First-principles data

TiSiO₄ (F-43m); DFT-LDA (remark: doubtful); hole effective mass (harmonic mean over directions): 1.500 m_e
Zn₃CdCsAs₃ (Pmm2); r2SCAN+rVV10 (remark: doubtful: the gap is so narrow that the bands may be inverted); hole effective mass (harmonic mean over directions): 0.272 m_e
Rb4Ta3NbO12 (Im-3m); DFT (PBEsol) (remark: doubtful); hole effective mass (harmonic mean over directions): 1.417 m_e
IrPbKH₆ (F-43m); r2SCAN meta-GGA (remark: doubtful); hole effective mass (harmonic mean over directions): 2.767 m_e
Cs2MgZnAg2Se4 (C222); DFT (PBEsol); hole effective mass (harmonic mean over directions): 0.666 m_e; G_Hill: 9.54 GPa; Hill Young's modulus EH: 24.85 GPa; maximum zone-centre vibrational frequency of the computational cell: 300.6 cm^-1; E_mix (ref. CsMgAgSe₂ and CsZnAgSe₂, both Cmme): -1.886 meV atom⁻¹; isotropic Poisson ratio (VRH): 0.302
AuRb₂I (P4/mmm); BEEF-vdW; hole effective mass (harmonic mean over directions): 0.527 m_e; G_Hill: 6.71 GPa; Hill Young's modulus EH: 16.85 GPa; elastic stiffness c11: 24.98 GPa; elastic stiffness c12: 4.82 GPa
CaCdO2 (R-3m); DFT-LDA; hole effective mass (harmonic mean over directions): 0.742 m_e
Mg2CdZn3S6 (P3m1); r2SCAN meta-GGA (remark: doubtful); hole effective mass (harmonic mean over directions): 0.661 m_e
LaLuCu2O2Te2 (P4mm); r2SCAN meta-GGA; hole effective mass (harmonic mean over directions): 0.425 m_e; G_Hill: 13.53 GPa; Hill Young's modulus EH: 38.40 GPa; elastic stiffness c11: 159.9 GPa; elastic stiffness c12: 43.73 GPa
WSnSrO₆ (P312); r2SCAN meta-GGA (remark: doubtful); hole effective mass (harmonic mean over directions): 6.044 m_e
Bi₂PbO₄ (R-3m); vdW-DF3-opt2; hole effective mass (harmonic mean over directions): 1.372 m_e
Sn₃GeS₈ (P1); r2SCAN meta-GGA; hole effective mass (harmonic mean over directions): 0.867 m_e; maximum zone-centre vibrational frequency of the computational cell: 402.3 cm^-1; E_mix (ref. SnS₂ and GeS₂, both Pna21): -1.009 meV atom⁻¹
Mg₅AsP₇ (Cm); r2SCAN+D4; hole effective mass (harmonic mean over directions): 0.485 m_e
Ga₄Al₄P₃As₄Sb (Pm); PBEsol+D3; hole effective mass (harmonic mean over directions): 0.222 m_e
SnBaSSe (Pmm2); WC (remark: doubtful); hole effective mass (harmonic mean over directions): 0.160 m_e
CdCuAgSiSe₄ (I-4); r2SCAN+D3(BJ)-ATM; hole effective mass (harmonic mean over directions): 0.302 m_e
ScGa2Al2N5 (R3m); TM; hole effective mass (harmonic mean over directions): 0.690 m_e
Li₂GeN₂ (I4/mmm); DFT (PBEsol); hole effective mass (harmonic mean over directions): 1.105 m_e; elastic stiffness c11: 63.74 GPa; elastic stiffness c12: 20.17 GPa; elastic stiffness c13: 36.53 GPa; elastic stiffness c33: 146.6 GPa
SbSO₃F (P2₁/m); DFT-LDA (remark: doubtful); hole effective mass (harmonic mean over directions): 2.032 m_e
ScCsGeBr₆ (P312); r2SCAN meta-GGA (remark: doubtful); hole effective mass (harmonic mean over directions): 5.898 m_e
Al₄GaN₅ (Imm2); r2SCAN meta-GGA; hole effective mass (harmonic mean over directions): 0.893 m_e
YAlSbAsO8 (I-4m2); r2SCAN meta-GGA; hole effective mass (harmonic mean over directions): 1.794 m_e
Cs2TeF4Cl2 (I4/mmm); DFT (PBEsol); hole effective mass (harmonic mean over directions): 2.594 m_e; G_Hill: 3.42 GPa; Hill Young's modulus EH: 9.41 GPa; isotropic Poisson ratio (VRH): 0.374; polycrystalline longitudinal sound velocity: 2.277 km s⁻¹
Mg₂CaPAs (P3m1); r2SCAN meta-GGA; hole effective mass (harmonic mean over directions): 0.351 m_e; G_Hill: 43.34 GPa; Hill Young's modulus EH: 104.3 GPa; elastic stiffness c11: 120.3 GPa; elastic stiffness c12: 38.21 GPa
In2Al2SSe3 (Cm); rMS-RPBEl; hole effective mass (harmonic mean over directions): 0.518 m_e
BNbO₄ (F-43m); r2SCAN meta-GGA (remark: doubtful); hole effective mass (harmonic mean over directions): 2.077 m_e
TaIn₂AsO₈ (Cmmm); r2SCAN+D3(BJ); hole effective mass (harmonic mean over directions): 1.900 m_e
BeLiNaS₂ (Ima2); DFT (PBEsol) (remark: doubtful); hole effective mass (harmonic mean over directions): 1.066 m_e
K3H2F (Immm); DFT (PBEsol); hole effective mass (harmonic mean over directions): 1.683 m_e; G_Hill: 13.21 GPa; Hill Young's modulus EH: 32.28 GPa; isotropic Poisson ratio (VRH): 0.222; polycrystalline longitudinal sound velocity: 4.458 km s⁻¹
ZnBeSi₂P₄ (I-4); DFT (PBEsol); hole effective mass (harmonic mean over directions): 0.293 m_e; G_Hill: 62.11 GPa; Hill Young's modulus EH: 153.1 GPa; elastic stiffness c11: 153.9 GPa; elastic stiffness c12: 63.68 GPa
AcCsO₂ (P6₃/mmc); DFT (PBEsol) (remark: doubtful); hole effective mass (harmonic mean over directions): 1.947 m_e
KLi2Bi (Pmmn); DFT (PBEsol); hole effective mass (harmonic mean over directions): 0.156 m_e; G_Hill: 10.73 GPa; Hill Young's modulus EH: 26.33 GPa; maximum zone-centre vibrational frequency of the computational cell: 374.6 cm^-1; isotropic Poisson ratio (VRH): 0.227; polycrystalline longitudinal sound velocity: 2.808 km s⁻¹